[HSE06 on r2SCAN geometries] amorphous In-Ga-Zn-O (In:Ga:Zn = 2:1:1), Ga atom (bonded to 4 O; 3.70 Å from the defect) at interstitial H (charge +1; as a hydroxyl; nearest metals Zn at 2.6 Å, In at 2.7 Å, In at 3.0 Å, In at 3.0 Å and In at 3.0 Å) (remark: such values missed their lab check; a learned potential made the glass; includes a lasting rearrangement of the glass; the sign means little, as η is near 1): ⁷¹Ga quadrupole coupling C_Q (eQV_zz/h) = 12.2 MHz
[HSE06 on r2SCAN geometries] amorphous In-Ga-Zn oxide (In:Ga:Zn = 2:1:2), Ga atom (bonded to 5 O at 1.85 to 2.17 Å), defect-free, quenched sample 5 (remark: such values missed their lab check; a learned potential made the glass): ⁷¹Ga quadrupole coupling C_Q (eQV_zz/h) = -18.1 MHz
[r2SCAN meta-GGA] Al vacancy close to the Al0.25Ga0.75N(0001)/Al2O3 interface, depth 6.0 Å in Al0.25Ga0.75N, interface 1 = Ga-polar (0001) Al0.25Ga0.75N meeting Al2O3, 4 N nearest neighbours (remark: one site in one model; the defect moves or rebonds away from this site; the same calculation in HSE06 missed its lab check): effective correlation energy U (negative for negative-U behavior), charge state +3 = 0.89 eV
[HISS] GaN, pair made of a magnesium dopant on a gallium site and a missing gallium atom, net magnetization 2 μB (q = +2), 1 μB (q = +1) (remark: the same atoms are lower as another defect; such values missed their lab check): emission linewidth at 0 K for electron capture by the +2 charge state = 0.44 eV
[r2SCAN on HSE06 geometries] ordered Hf0.5Zr0.5O2 (space group Pc), tungsten dopant on a hafnium site, polar orthorhombic phase, Hf and Zr in alternate (001) planes, charge 0, spin 1, about C1 symmetry, nucleus: O with 1 Hf at 2.05 Å, 1 W at 2.12 Å and 1 Zr at 2.13 Å, 2.12 Å from the atom with the most spin (remark: in a test radical the isotropic part was over 25% off the all-electron value): isotropic hyperfine parameter a for ¹⁷O = -2.87 MHz, ¹⁷O anisotropic hfi parameter (A∥ − a)/2 = 1.52 MHz
[r2SCAN+rVV10] polar orthorhombic (Pca21) HfO2 with Gd on 12.5% of the cation sites and compensating vacancies on 3.12% of the O sites, (111) thin film under 0% biaxial strain, one quasirandom Hf28Gd4O62 supercell: volume per cation = 34.12 Å^3, mean displacement of the anions along the polar axis from the cubic fluorite positions = 0.243 Å, σ_in-plane, mean (+ tensile, − compressive) = 0.6 GPa
[DD-r2SCAN] beta-Ga2O3, phosphorus dopant on an oxygen site, O site, CN = 3 (Ga), d_avg = 1.91 Å, M = 1 μB (q = 0), 0 μB (q = -1) (remark: one charge is never the lowest (negative U); such values missed their lab check): vertical photoluminescence energy for electron capture at charge 0 = 0.77 eV, vertical optical transition energy for electron ionization at q = -1 = 3.15 eV
[HSE06 ΔSCF on r2SCAN geometries] amorphous Ga-Zn mixed oxide with a molar Ga-to-Zn ratio of 1:5, Zn atom (with a share of the trapped electrons; neighbours O at 1.95, 1.99 and 2.04 Å; nearest metal Zn at 2.41 Å; 1.83 Å from the defect) at an O vacancy holding one H (charge -1; as H on metal; the missing O was bonded to 4 Zn; nearest metals Zn at 1.6 Å, Zn at 1.8 Å, Zn at 1.8 Å, Zn at 2.5 Å and Zn at 3.4 Å) (remark: not checked against measurements; a learned potential made the glass; metals trap two of the electrons, and in HSE06 such forms are almost never as stable as charge +1; without the cell's charged background, about 0.2 eV higher per unit of positive charge): Zn 2p BE shift vs. mean Zn BE of the defect-free film = -0.32 eV
[r2SCAN+rVV10] short-circuited Ir(111)/Hf0.5Zr0.5O2(111)/Ir(111) capacitor with the film in the ferroelectric Pca2_1 phase, 6 cation planes thick, ordered alloy, fcc Ir strained to fit the film, abrupt single-domain model, polarization counted from cubic fluorite, polarized from bottom to top, with one O vacancy just under cation plane 2 from the bottom (by its place in the cubic fluorite), on a site that is fourfold in the bulk, one per 45 Å², neutral cell, planes counted from the interface that the polarization points away from (remark: not checked against measurements): out-of-plane polar off-centering of cations relative to anions in cation plane 1 = -0.25 Å, out-of-plane polar off-centering of cations relative to anions in cation plane 2 = 0.04 Å, out-of-plane polar off-centering of cations relative to anions in cation plane 3 = 0.11 Å, out-of-plane polar off-centering of cations relative to anions in cation plane 4 = 0.15 Å, out-of-plane polar off-centering of cations relative to anions in cation plane 5 = 0.15 Å, out-of-plane polar off-centering of cations relative to anions in cation plane 6 = 0.21 Å
[DFT (PBEsol)] antipolar Pbca ZrO2:Al (Al on 6.25% of cation sites, compensating O vacancies on 1.56% of O sites), adjacent cation planes normal to c of the polar phase filled with dopant in turn, unstrained Zr30Al2O63 supercell (remark: not checked against measurements): shortest lattice parameter of the pseudocubic cell = 5.009 Å, middle pseudocubic lattice parameter = 5.055 Å, largest pseudocubic lattice parameter = 5.217 Å
[HSE06 on r2SCAN geometries] amorphous In-Zn mixed oxide with a molar In-to-Zn ratio of 1:3, Zn atom (bonded to 4 O; 3.90 Å from the defect) (the higher in coupling of 2 such) at an O vacancy with one H 3.5 Å away (charge -1; as H on metal; the missing O was bonded to 1 In and 3 Zn; the metals nearest to the vacant site are Zn at 1.5 Å, Zn at 2.0 Å, Zn at 2.1 Å, In at 2.1 Å and In at 3.5 Å) (remark: such values missed their lab check; a learned potential made the glass; it may ionize in a larger cell; metals trap two of the electrons, and in HSE06 such forms are almost never as stable as charge +1): ⁶⁷Zn quadrupolar coupling constant C_Q = 20.7 MHz
[binary-encounter-Bethe (BEB) theory on Hartree-Fock orbitals with an ωB97M-V threshold] gaseous SrCl2, name: strontium dichloride (remark: this method missed its lab check): total electron ionization (EI) cross-section maximum = 11.1 Å²
[r2SCAN meta-GGA] AlOs (space group Pm-3m), iron dopant on an osmium site (remark: not checked against measurements): heat of solution of iron (references: bulk Fe and bulk Os) = 0.34 eV
[r2SCAN meta-GGA] interfacial In dangling bond backed by two As and one O, with H added, in Al2O3 on In-terminated InAs(001), depth 0.5 Å in InAs from interface 2, between its lower cation-terminated (001) face and Al2O3 (remark: one site in one model; a lower structure may be missing; not checked against measurements): E_b(H) at constant q = 0 (vs. free H atom, E_b > 0 means bound) = 2.45 eV
[G0W0@ωB97X-D3(BJ)//ωB97X-D3(BJ)] gaseous IrCp(PMe3), name: (cyclopentadienyl)(trimethylphosphine)iridium (remark: not checked against measurements): ionization energy of occupied level 19, counted from the highest, degenerate levels grouped = 14.2 eV, ionization energy of occupied level 20, counted from the highest, degenerate levels grouped = 14.9 eV, ionization energy of occupied level 21, counted from the highest, degenerate levels grouped = 15.4 eV, ionization energy of occupied level 22, counted from the highest, degenerate levels grouped = 17.3 eV, ionization energy of occupied level 23, counted from the highest, degenerate levels grouped = 17.7 eV, ionization energy of occupied level 24, counted from the highest, degenerate levels grouped = 18.0 eV
[LAK on r2SCAN geometries] amorphous Ga-Zn oxide (Ga:Zn = 5:1), O atom (bonded to 3 Ga; 3.62 Å from the defect) at interstitial H (charge +1; as a hydroxyl; nearest metals Ga at 2.4 Å, Zn at 2.6 Å, Ga at 2.6 Å, Zn at 3.1 Å and Ga at 3.1 Å) (remark: such values missed their lab check; a learned potential made the glass; includes a lasting rearrangement of the glass): C_Q (e²qQ/h) of ¹⁷O = 5.99 MHz
[r2SCAN+rVV10] Re_6 cluster on 1L-MoSe2, no reaction with the surface (remark: this method missed its lab check): energy of the heaped or upright form relative to the flat-lying form = -3.22 eV
[HSE06 on r2SCAN+rVV10 geometries] antipolar orthorhombic (Pbca) HfO2 with N on 3.12% of the anion sites and H on 3.12% of the anion sites, stress-free, Hf32O60N2H2 cell (remark: not checked against measurements): highest occupied state relative to that of the ferroelectric Pca2_1 phase (anion alignment) = 0.14 eV, E_CBM − E_CBM(polar Pca21 phase), aligned at the anions = -0.18 eV
[PBEsol on HSE06 geometries] cubic BN, pair made of a carbon dopant on a nitrogen site and a missing boron atom, charge 0, spin 1, about C3v symmetry, nucleus: C with 3 B at 1.56 Å, part of the defect, 2.78 Å from the atom with the most spin: A_iso(¹³C) = -1.01 MHz, dipolar part of the ¹³C hyperfine interaction, (A∥ − A_iso)/2 = -2.68 MHz, net unpaired spin inside the atomic Voronoi polyhedron = -0.022 electrons
[HSE06 hybrid DFT] 4H-SiC, pair made of a germanium dopant on a silicon site and a magnesium dopant on a silicon site, first defect on the hexagonal (h) and second on the cubic (k) Si site, net magnetic moment 3 μB when the charge is +1 and 2 μB when it is 0 (remark: the pair isn't bound at some charges): charge-state transition level (0/+1) referenced to the VBM = 0.34 eV, charge-state transition level (0/+1) under the CBM = 2.80 eV
[HSE06 on r2SCAN geometries] amorphous In-Ga mixed oxide with a molar In-to-Ga ratio of 1:1, O atom (bonded to 2 In and 2 Ga; to 2 In and 1 Ga without the defect; 3.30 Å from the defect) at an O vacancy (charge 0; the missing O was bonded to 1 In and 2 Ga; nearest metals Ga at 1.4 Å, In at 1.9 Å, Ga at 2.2 Å, In at 3.6 Å and Ga at 3.7 Å) (remark: such values missed their lab check; a learned potential made the glass): C_Q (e²qQ/h) of ¹⁷O = 4.78 MHz
[transition-state theory on r2SCAN+rVV10] α-cristobalite SiO2(101) slab with 4.9 single Si–OH groups per square nanometer of surface, reaction Zn-O-H* + ZnEt2 → Zn-O-ZnEt* + C2H6 (next cycle's ligand exchange; following O-H* + ZnMe2 → O-ZnMe* + CH4 and then O-ZnMe* + H2O → O-Zn(OH)* + CH4; the grafted Zn is bonded to one O and one OH of the surface), 1.63 nm² surface cell (remark: this method missed its lab check on barriers; a barrierless path may exist; the reference surface relaxed to a lower form): log10(r/s⁻¹) per free site from the gas at 1 Torr and 100 °C = -3.7, log10(r/s⁻¹) per free site from the gas at 1 Torr and 200 °C = -2.8, log10(r/s⁻¹) per free site from the gas at 1 Torr and 300 °C = -2.1, log10(r/s⁻¹) per free site from the gas at 1 Torr and 400 °C = -1.6, base-10 log of the elementary-step rate constant, in s⁻¹, from the adsorbed initial state at 100 °C = -0.9, base-10 log of the elementary-step rate constant, in s⁻¹, from the adsorbed initial state at 200 °C = 2.0
[HSE06 on r2SCAN+rVV10 geometries] ZrO2 in the polar orthorhombic (Pca2₁) phase with anion-site N (3.12%) and compensating vacancies on 1.56% of the O sites, (111) film, biaxial strain of -2%, Zr32O61N2 cell, uniform switching in which the structure passes through the tetragonal phase: computed energy gap (at the transition state) = 4.71 eV
[HISS] Al on Hf's site near the interface of monoclinic HfO2(001) on amorphous SiO2, 0.6 Å into the monoclinic HfO2 from interface 2, at a site bonded to 7 O, Fermi level at the VBM of monoclinic HfO2, against fcc Al and hcp Hf (remark: one site in one model; a hybrid's energy for a metal is a doubtful reference; not checked against measurements): defect formation energy E_f for q = +1 = 3.45 eV, defect formation energy E_f for q = 0 = 5.05 eV, defect formation energy E_f for q = -1 = 6.52 eV